Calculated properties

wurtzite GaN in P6₃mc, F–Ca defect pair (FN–CaGa), 0 charge state, S = 1/2, symmetry close to C1 / r2SCAN on HSE06 geometries (remark: this charge is never the stable one) / net spin on all the Ca atoms 0.07 electrons / net spin on all the F atoms 0.10 electrons / net spin on all the Ga atoms 0.48 electrons / net spin on all the N atoms 0.35 electrons
C-type O₃Y₂, Ca–Ca defect pair (CaY–CaY), net charge -1, electron spin 1/2, host Y sites with 6 bonds to O averaging 2.28 Å and 6 averaging 2.28 Å, symmetry close to C1 / hybrid DFT (HSE06) (remark: this charge is never the stable one) / net spin on all the Ca atoms 0.00 electrons / net spin on all the O atoms 1.02 electrons / net spin on all the Y atoms -0.02 electrons
rutile SnO2 in P42/mnm, Ca on Sn's site, charge -1, spin 1/2, about Cs symmetry / PBEsol on HSE06 geometries / net spin on all the Ca atoms 0.00 electrons / net spin on all the O atoms 1.03 electrons / net spin on all the Sn atoms -0.03 electrons